According to r2SCAN, SrHfP2 in R3m has a reflectance (450 nm) of 27 %, a reflectance (550 nm) of 38 %, a reflectance (633 nm) of 45 % and a reflectance (650 nm) of 46 %.

According to r2SCAN, Pd3AuB in Amm2 has a reflectance (450 nm) of 47 %, a reflectance (550 nm) of 54 %, a reflectance (633 nm) of 56 % and a reflectance (650 nm) of 57 %.

At the r2SCAN level, CaRuB in P-6m2 shows a reflectance (450 nm) of 47 %, a reflectance (550 nm) of 52 %, a reflectance (633 nm) of 48 % and a reflectance (650 nm) of 47 %.

According to r2SCAN, Mg8Pd2Sn in C2/m has a reflectance (450 nm) of 77 %, a reflectance (550 nm) of 77 %, a reflectance (633 nm) of 77 % and a reflectance (650 nm) of 77 %.

At the r2SCAN level, Ta3Nb4Zn in P4/mmm shows a reflectance (450 nm) of 50 %, a reflectance (550 nm) of 59 %, a reflectance (633 nm) of 62 % and a reflectance (650 nm) of 63 %.

At the r2SCAN level, HfRuRhGe in I-4m2 shows a reflectance (450 nm) of 50 %, a reflectance (550 nm) of 47 %, a reflectance (633 nm) of 46 % and a reflectance (650 nm) of 45 %.

At the r2SCAN level, Sc4AsP2Se in P2/m shows a reflectance (450 nm) of 38 %, a reflectance (550 nm) of 36 %, a reflectance (633 nm) of 34 % and a reflectance (650 nm) of 34 %.

According to r2SCAN, PtAuIn4 in P4/mmm has a reflectance (450 nm) of 65 %, a reflectance (550 nm) of 48 %, a reflectance (633 nm) of 62 % and a reflectance (650 nm) of 65 %.

According to r2SCAN, Sc2Pd3Cu3 in Pmmm has a reflectance (450 nm) of 54 %, a reflectance (550 nm) of 55 %, a reflectance (633 nm) of 52 % and a reflectance (650 nm) of 51 %.

At the r2SCAN level, SrZnGe in P-6m2 shows a reflectance (450 nm) of 29 %, a reflectance (550 nm) of 51 %, a reflectance (633 nm) of 51 % and a reflectance (650 nm) of 50 %.

At the r2SCAN level, Pt8Cu2Al in C2/m shows a reflectance (450 nm) of 64 %, a reflectance (550 nm) of 69 %, a reflectance (633 nm) of 70 % and a reflectance (650 nm) of 70 %.

At the r2SCAN level, SrMg2In6 in Immm shows a reflectance (450 nm) of 66 %, a reflectance (550 nm) of 64 %, a reflectance (633 nm) of 61 % and a reflectance (650 nm) of 61 %.

According to r2SCAN, Sr2NiSi2 in C2/m has a reflectance (450 nm) of 36 %, a reflectance (550 nm) of 39 %, a reflectance (633 nm) of 43 % and a reflectance (650 nm) of 43 %.

According to r2SCAN, Sr2SnGe2 in Cmmm has a reflectance (450 nm) of 43 %, a reflectance (550 nm) of 39 %, a reflectance (633 nm) of 40 % and a reflectance (650 nm) of 40 %.

At the r2SCAN level, TmCuPb in P63mc shows a reflectance (450 nm) of 51 %, a reflectance (550 nm) of 58 %, a reflectance (633 nm) of 59 % and a reflectance (650 nm) of 58 %.

At the r2SCAN level, SrLa3Pd8 in P3m1 shows a reflectance (450 nm) of 52 %, a reflectance (550 nm) of 53 %, a reflectance (633 nm) of 53 % and a reflectance (650 nm) of 54 %.

According to r2SCAN, Y3Al4 in Immm has a reflectance (450 nm) of 45 %, a reflectance (550 nm) of 48 %, a reflectance (633 nm) of 52 % and a reflectance (650 nm) of 53 %.

At the r2SCAN level, Nb2V2GeSi in P4mm shows a reflectance (450 nm) of 53 %, a reflectance (550 nm) of 55 %, a reflectance (633 nm) of 54 % and a reflectance (650 nm) of 54 %.

According to r2SCAN, VMo3Cr4 in Pmmm has a reflectance (450 nm) of 59 %, a reflectance (550 nm) of 60 %, a reflectance (633 nm) of 60 % and a reflectance (650 nm) of 60 %.

According to r2SCAN, Sr2In3Ga5 in P-4m2 has a reflectance (450 nm) of 62 %, a reflectance (550 nm) of 58 %, a reflectance (633 nm) of 61 % and a reflectance (650 nm) of 61 %.

At the r2SCAN level, Y2AgC in R-3m shows a reflectance (450 nm) of 49 %, a reflectance (550 nm) of 46 %, a reflectance (633 nm) of 45 % and a reflectance (650 nm) of 45 %.

At the r2SCAN level, RhPt5In2 in Pbam shows a reflectance (450 nm) of 59 %, a reflectance (550 nm) of 68 %, a reflectance (633 nm) of 64 % and a reflectance (650 nm) of 63 %.

According to r2SCAN, VCoGa2 in P4/mmm has a reflectance (450 nm) of 42 %, a reflectance (550 nm) of 48 %, a reflectance (633 nm) of 53 % and a reflectance (650 nm) of 53 %.

According to r2SCAN, SrPtN in P4/mmm has a reflectance (450 nm) of 48 %, a reflectance (550 nm) of 47 %, a reflectance (633 nm) of 45 % and a reflectance (650 nm) of 45 %.